{"compound": "α-cristobalite SiO2(101) with 4.9 single silanols per nm²", "system": "reaction O-Al(OiPr)2* + H2O → O-Al(OH)(OiPr)* + iPrOH (co-reactant's ligand exchange; following O-H* + Al(OiPr)3 → O-Al(OiPr)2* + iPrOH; the grafted Al is bonded to one O and one OH of the surface), 1.63 nm² cell", "method": "r2SCAN+rVV10", "zero-point energy correction to the activation barrier from the adsorbed state [eV]": -0.10, "change in zero-point energy from the separated reactants to the transition state [eV]": -0.02, "vibrational zero-point contribution to the adsorption energy ΔE_ads in the pre-reaction complex [eV]": 0.08, "zero-point contribution to the reaction energy, with reactants and products each at infinite separation [eV]": 0.07}